First-principles data

Task: estimate the RPBE on r2SCAN+rVV10 geometries result for a wurtzite-type Al$_{0.67}$Sc$_{0.33}$N(0001) capacitor with Ti-terminated TiN(111) electrodes at zero bias (8 cation planes thick, ordered alloy with zigzag chains of the rarer cation, rock-salt TiN strained to fit the film, abrupt single-domain model, with 1/3 N removed and 1/3 O added for each outermost cation at its top interface, polarized toward the top interface) (remark: not checked against measurements; the electrode is strained by up to 5.6%).
Answer: out-of-plane electric field in the film (negative if it opposes the polarization) 1.0 MV/cm

Task: estimate the PBEsol on r2SCAN+rVV10 geometries result for a shorted capacitor of polar (Pca21) Hf0.5Zr0.5O2 (001) between RuAl(110) electrodes (10 cation planes thick, ordered alloy, CsCl-type RuAl strained to fit the film, abrupt single-domain model, polarization counted from cubic fluorite) (remark: not checked against measurements).
Answer: out-of-plane electric field in the film (negative if it opposes the polarization) 0.2 MV/cm

Task: estimate the RPBE on r2SCAN+rVV10 geometries result for an MFM capacitor at 0 V (ferroelectric: tetragonal P4mm KNbO$_3$ (001), both electrodes: Rh (001)) (16 cation planes thick, ending in NbO2 below and KO above, fcc Rh strained to fit the film, abrupt single-domain model, polarized toward the top interface) (remark: not checked against measurements; sensitive to the k-mesh; a band edge is near the Fermi level in r2SCAN+rVV10, so carriers may spill into the film).
Answer: out-of-plane electric field in the film (negative if it opposes the polarization) -0.5 MV/cm

Task: estimate the self-consistent HSE06 on r2SCAN+rVV10 geometries result for a polar orthorhombic ZrO$_2$(001) thin film (space group Pca2_1) with cobalt-terminated CoSi$_2$(001) top and bottom electrodes shorted together (8 cation planes thick, fluorite-type CoSi2 strained to fit the film, abrupt single-domain model, polarization counted from cubic fluorite) (remark: not checked against measurements; sensitive to the k-mesh; a hybrid is unreliable in the metal).
Answer: out-of-plane electric field in the film (negative if it opposes the polarization) 9.7 MV/cm